Calculated properties

Q: What does HSE06+D3(BJ) give for monoclinic Ta2MoS5Se (space group Cm) (shear strain of +3% between the [100] and [010] directions)?
A: The density of states within about 0.2 eV of the Fermi level is 0.443 states/eV per atom, the energy relative to the unstrained cell is 4.098 meV/atom and the shear stress is 2.495 GPa.

Q: What does optB88-vdW give for Ta3VCo2 (space group Fmm2) (+1% uniaxial strain along [001])?
A: The density of states within about 0.2 eV of the Fermi level is 0.922 states/eV per atom.

Q: What does SCAN give for tetragonal Mg4RuAg3 (space group P4/mmm)?
A: The density of states within about 0.2 eV of the Fermi level is 0.536 states/eV per atom.

Q: What does PBEsol give for orthorhombic Ti2In3 (space group Fdd2)?
A: The density of states within about 0.2 eV of the Fermi level is 0.633 states/eV per atom.

Task: estimate the HISS result for tetragonal SrLa3Mg4 (space group P4/mmm).
Answer: density of states within about 0.2 eV of the Fermi level 0.936 states/eV per atom

Task: estimate the vdW-DF-C09 result for tetragonal Sc3CoCu2 (space group P4/mmm).
Answer: density of states within about 0.2 eV of the Fermi level 0.750 states/eV per atom, spin polarisation near the Fermi level -3.20 % and largest spin moment on one atom 0.230 μB

Q: What does PBEsol give for orthorhombic YAu2Zn5 (space group Immm) (-0.75% (001) biaxial strain)?
A: The density of states within about 0.2 eV of the Fermi level is 0.349 states/eV per atom, the energy relative to the unstrained cell is 0.846 meV/atom and the mean in-plane stress, positive in tension is -0.888 GPa.

Task: estimate the optPBE-vdW result for tetragonal ZrMoSi (space group I4/mmm).
Answer: density of states within about 0.2 eV of the Fermi level 0.561 states/eV per atom

Q: What does rev-vdW-DF2 give for monoclinic Zr4Pt2NiPd (space group Pm)?
A: The density of states within about 0.2 eV of the Fermi level is 0.795 states/eV per atom.

Task: estimate the HSE06 result for Ta (space group Pm-3n).
Answer: density of states within about 0.2 eV of the Fermi level 0.332 states/eV per atom

Task: estimate the BEEF-vdW result for orthorhombic CdGa3 (space group Cmmm) (under uniaxial strain of -1% in the [010] direction).
Answer: density of states within about 0.2 eV of the Fermi level 0.405 states/eV per atom and uniaxial stress, positive in tension -0.268 GPa

Q: What does PBEsol give for TaCu2In (space group P4/mmm)?
A: The density of states within about 0.2 eV of the Fermi level is 0.419 states/eV per atom and the mean Fermi velocity is 7.098 10⁵ m/s.